First-principles data

Q: What does SevenNet-l3i5 (machine-learned potential) give for MnFeNi₂ in R3m?
A: The elastic constant C44 is 73.21 GPa, the Poisson's ratio (Hill average) is 0.373, the longitudinal speed of sound in a polycrystal is 7.168 km/s, the transverse speed of sound in a polycrystal is 3.225 km/s and the elastic Debye temperature is 491.2 K.

Q: What does LDA give for SnWMoSe₃S₃ in Cm (remark: doubtful: it includes the strain energy of another functional's geometry)?
A: The energy of formation is -0.5 eV per atom.

Task: estimate the r²SCAN result for the (001) surface of CrAsSe in P213 (12.1 Å film).
Answer: surface energy 0.8 J/m²

Q: What does PBEsol give for Hf substituting for Ta (site 2 of 2) in CaTa4O11 in P6322 (1 in 8)?
A: The substitution energy is 1.1 eV.